reaction Ru(PhEt)(chd)* → Ru(cyclo[CH2CHCHCHCHCH])(PhEt)* + H* on Ru(0001) precovered with 5.0 H per nm², 1.59 nm² cell, PhEt: ethylbenzene, chd: 1,3-cyclohexadiene
functional: rev-vdW-DF2
remark: the search may have missed a lower arrangement of the layer
length of the breaking C-H bond in the transition state: 1.58 Å
magnitude of the imaginary vibrational wavenumber at the saddle point, slab kept rigid: 873 cm-1
transition-state net Bader charge of the adsorbate: -0.03 e
ZPVE correction to the forward barrier height: -0.15 eV

CH3CO* + O* → CH2CO* + OH* step on the (110) surface of Mo
functional: rev-vdW-DF2
length of the breaking C-H bond in the transition state: 1.49 Å
H-O bond length in the transition state (forming bond): 1.21 Å
magnitude of the imaginary vibrational wavenumber at the saddle point, slab kept rigid: 1345 cm-1
transition-state net Bader charge of the adsorbate: -1.94 e
ZPVE correction to the forward barrier height: -0.12 eV